Calculated properties

non-crystalline In–Ga–Zn oxide with [In]:[Ga]:[Zn] = 2:1:1, O atom (neighbours Zn at 1.98 Å (which has 4 O), In at 2.11 Å (6 O), In at 2.18 Å (6 O), In at 2.19 Å (5 O); 2.28 Å from the defect) at an O vacancy (charge +2; the missing O was bonded to 3 In and 1 Zn; nearest metals In at 2.2 Å, In at 2.4 Å, In at 2.4 Å, Zn at 2.9 Å and Ga at 3.5 Å) by LAK on r²SCAN geometries (remark: such values missed their lab check; a learned potential made the glass; includes a lasting rearrangement of the glass; the sign means little, as η is near 1) → C_Q(¹⁷O) 1.29 MHz, asymmetry parameter η of the electric field gradient tensor 0.98